| Compound | Symmetry | System | Functional | Substitution energy [eV] |
|---|---|---|---|---|
| Ca-La-Pd compound Ca3LaPd4 | P4/mmm, #123 | Mg_Ca center (next to 6 Ca and 8 Pd), 1/12 substitution | HSE06 | 0.23 |
| Nb6CN5 | P-6m2 | P substituting for N (site 2 of 3), 1 in 20 | r2SCAN | 2.86 |